Simulation summary

formula & space group & method & result \\
\hline
Ni$_5$Zn$_2$GaB$_2$ & P4/mbm & r²SCAN & average Bader volume of Ni 11.1 Å3; average Bader volume of Zn 10.9 Å3; average Bader volume of Ga 12.3 Å3; average Bader volume of B 7.4 Å3 \\
FeCo$_4$Ir & P4/mmm & r²SCAN & number of electrons in occupied 3d states per Fe atom 6.7; centroid of the occupied Fe 3d PDOS (E$_F$ = 0) -3.35 eV; number of electrons in occupied 3d states per Co atom 7.7; centroid of the occupied Co 3d PDOS (E$_F$ = 0) -3.18 eV; number of electrons in occupied 5d states per Ir atom 8.1; centroid of the occupied Ir 5d PDOS (E$_F$ = 0) -3.58 eV \\